DFT results

| Formula | Space group | System | Method | Result |
|---|---|---|---|---|
| W4SSe7 | P3m1 | +2.4% biaxial strain in the (0001) plane | GGA-PBE | harmonic average of the effective mass of holes over crystal directions 0.813 m0 |
| CuCo3 intermetallic | P-6m2 | - | PET-OMat-S (machine-learned potential) | volume per atom 11.1 Å³/atom |
| lithium bismuth sulfide Li3BiS3 | R3c | pressurized to 5 GPa | HSE03 | calculated minimum vertical band gap 3.100 eV |
| KMoAsCl2 | P-6m2 | - | GGA-PBE | E_form -0.80 eV per atom |